{"compound": "elpasolite K2NaFeF6", "system": "fixed Rb2NaFeF6 cell", "method": "PBE", "highest spin moment of any atom [μ_B]": 4.156}
{"compound": "rhombohedral silver indium oxide (AgInO2)", "space_group": "R-3m, rhombohedral", "method": "PBE+D3", "remark": "doubtful", "DOS within ~0.2 eV of EF [states/eV per atom]": 0.081}
{"compound": "rhombohedral HgCdSTe", "space_group": "R3m, rhombohedral", "system": "ε_biax = -0.75% in the (10-10) plane", "method": "PET-OMAD-S (machine-learned potential)", "E_strain [meV atom⁻¹]": 0.738, "average in-plane normal stress (+ tensile, − compressive) [GPa]": -0.527}
{"compound": "beta-molybdenum diboride", "method": "PBEsol", "DOS within ~0.2 eV of EF [states/eV per atom]": 0.306, "Drude plasma energy ħω_p averaged over directions [eV]": 6.278, "intraband plasma frequency ωp (E ∥ ab) [eV]": 5.575, "intraband plasma energy for polarisation parallel to the c axis [eV]": 7.490, "orientationally averaged ρλ figure of merit [10⁻¹⁶ Ω m²]": 8.555, "ρλ figure of merit for basal-plane transport [10⁻¹⁶ Ω m²]": 10.02}
{"compound": "trigonal LuYO3", "space_group": "P3m1, trigonal", "method": "r2SCAN", "remark": "doubtful: it includes the strain energy of another functional's geometry", "formation energy per atom [eV atom⁻¹]": -3.80}
{"compound": "PdSnSb2", "space_group": "R3m", "method": "PET-MAD-S 1.6 (machine-learned potential)", "mean atomic volume [Å³/atom]": 30.4}
{"compound": "monoclinic GeSi2O6", "space_group": "C2, monoclinic", "system": "ε_biax = -4.5% in the (001) plane", "method": "vdW-DF2", "remark": "doubtful", "directionally averaged hole effective mass (harmonic mean) [m_0]": 2.507}
{"compound": "trigonal Co3Ni2Cu", "space_group": "P-3m1, trigonal", "method": "PW91", "net magnetic moment μ [μB/atom]": 1.01}
{"compound": "double perovskite LiSr2ReO6", "space_group": "Fm-3m, cubic", "method": "PBE", "calculated minimum direct band gap [eV]": 1.901}
{"compound": "tetragonal TiZrC2", "space_group": "P4/nmm, tetragonal", "method": "PBEsol", "remark": "doubtful", "DOS within ~0.2 eV of EF [states/eV per atom]": 0.150}
{"compound": "Ag2InSn", "space_group": "P3m1", "system": "+2% biaxial strain in the (0001) plane, other dimensions held", "method": "RPBE", "remark": "doubtful", "DOS within ~0.2 eV of EF [states/eV per atom]": 0.331}
{"compound": "monoclinic Hf4Zr2CS5", "space_group": "Cm, monoclinic", "method": "AM05", "DOS within ~0.4 eV of EF [states/eV per atom]": 0.405}
{"compound": "orthorhombic Sr2Zr2SSe5", "space_group": "Amm2, orthorhombic", "method": "r2SCAN", "remark": "doubtful", "DOS within ~0.2 eV of EF [states/eV per atom]": 0.065}
{"compound": "B2 CoGa", "space_group": "Pm-3m, cubic", "method": "PBE", "unit cell dimension a [angstrom]": 2.881, "density [g/cm³]": 8.931, "nearest-neighbor distance averaged over all atoms [angstrom]": 2.495, "shortest Ga–neighbor distance in the first coordination shell [angstrom]": 2.495, "longest Ga–X distance (X = first-shell neighbor) [angstrom]": 2.495, "measured": "a = 2.882 Å (CsCl type)"}
{"compound": "Bi2SSeTe", "system": "sheet", "method": "r2SCAN", "remark": "doubtful", "IP [eV]": 6.18}
{"compound": "Hf2S3Se", "space_group": "P3m1", "system": "at 4 GPa", "method": "PET-OMAD-S+D3(BJ) (machine-learned potential)", "mean atomic volume [Å³/atom]": 19.4}